## beta-silicon nitride, Ag substituting for Si, charge -3, atom: N with 2 Si at 1.62 Å and 1 Ag at 2.24 Å, 2.2 Å from the defect
r²SCAN results
ground-state Bader charge of N: -2.19 e
change in N Bader charge relative to the perfect crystal: 0.12 e

## silicon carbide (SiC) (P6_3mc, hexagonal), nitrogen substituting for silicon at a double Shockley-type stacking fault on (0001), (6,2) in Zhdanov notation,, polytype 4H, Zhdanov numbers along the outward normal of the Si face, net charge +1
r2SCAN (VASP) results
net atomic charge of N from Bader analysis, site nearest the fault plane: -0.6 e
d_min(N–C) at the site closest to the fault plane: 1.681 angstrom
off-center displacement of N at the site closest to the fault plane: 0.00 angstrom
net atomic charge of N from Bader analysis, far from the fault: -0.6 e
shortest N–C bond length far from the fault: 1.680 angstrom
off-center displacement of N far from the fault: 0.00 angstrom